1. gamma-InSe (R3m): PET-OMAD-S+D3(BJ) (machine-learned potential) average volume per atom 27.3 A^3/atom
2. GeO6Sn2Zn (R3): SevenNet-0 (machine-learned potential) (remark: doubtful: it relaxed to a cell whose proportions differ from the given one's by over 8%) average volume per atom 17.4 A^3/atom
3. Ga3P2As (Cc): HSE06@PBE calculated bandgap 2.12 eV
4. C3TiV4 (P63/mmc), under 5 GPa pressure: DFT-r2SCAN calculated bandgap 0.00 eV